formula & symmetry & theory & lowest optical phonon at the zone centre (negative if imaginary) [cm⁻¹] & mean lattice thermal conductivity at 300 K [W/(m K)] & mean lattice thermal conductivity at 300 K with a single isotope of each element [W/(m K)] \\
\hline
Ga5P2As2Sb & Imm2 & r2SCAN & 58.54 & 22.39 & 22.89 \\